Calculated properties

We ran r²SCAN on a struck Al lattice atom in AlAs (aluminium arsenide) (F-43m) (PKA coordinated by 4 As, 144-atom supercell, 0 K, recoil direction [-1 0.15 0.55], 46° from the direction to a bonded neighbor, impact parameter 1.1 Å with the As atom 4.6 Å ahead, single trajectory, PKA energy 29.7 eV) (remark: not checked against measurements) and found that its energy stored in the relaxed damage is 11.86 eV.